Computed values

At the r2SCAN ΔSCF on r2SCAN+rVV10 geometries level, a surface Ga atom (bonded to 3 O, and to F of the adsorbate; 1.4 Å below the adsorbate-free surface's top heavy atom) beside intact adsorbed BF3 on amorphous InGaZnO₄ bearing 6.9 OH groups per square nanometer (0.86 nm⁻² coverage) (remark: its lab check passed, but had no case like this; one small patch, and a learned potential made the glass; the surface is metastable, as it has a lower form; partly dissociated, with a bond stretched by over 18%; a bond of the surface opens) shows a XPS chemical shift of Ga 2p3/2 from the substrate component of 1.05 eV, an initial-state Ga 2p3/2 chemical shift referenced to the substrate signal of 0.47 eV and a final-state contribution to the Ga 2p3/2 core-level shift relative to the substrate peak of 0.58 eV.
At the rev-vdW-DF2//r2SCAN+rVV10 level, CF₃COOH on an a-SiO₂ surface with an OH density of 4.1 nm⁻² (adsorbed without dissociation, 0.69/nm²) (remark: the same calculation in r2SCAN+rVV10 missed its lab check; one small patch, and a learned potential made the glass; the surface is metastable, as it has a lower form) shows an adsorption energy, negative when adsorption is favourable of -0.92 eV.